Formula & Space group & Theory & Result \\
\hline
tetragonal ordered SrSe0.8Te0.2 & I4/m, no. 87 & PET-MAD-S 1.6 (machine-learned potential) & V/N 32.1 Å3/atom \\
tetragonal cesium scandium oxide CsScO2 & P4/nmm, no. 129 & DFT (PBEsol) & elastic stiffness c13 36.09 GPa; elastic stiffness c33 38.19 GPa; elastic stiffness c44 23.30 GPa; Poisson's ratio νH in the Hill approximation 0.275; polycrystalline longitudinal sound velocity 4.171 km/s; polycrystalline shear wave velocity 2.324 km/s \\